Computed values

Crystal & System & Functional & Remark & Quadrupole coupling C_Q of ⁶⁷Zn [MHz] \\
\hline
InGaZnO$_4$ quenched into the amorphous state at 270 K ps⁻¹ & Zn atom (bonded to 4 O; 2.95 Å from the defect) at an O vacancy (charge +2; the missing O was bonded to 2 In and 2 Zn; nearest metals In at 2.2 Å, In at 2.4 Å, Zn at 2.7 Å, Zn at 2.9 Å and Zn at 3.1 Å) & LAK on r2SCAN geometries & such values missed their lab check; a learned potential made the glass & 24.6 \\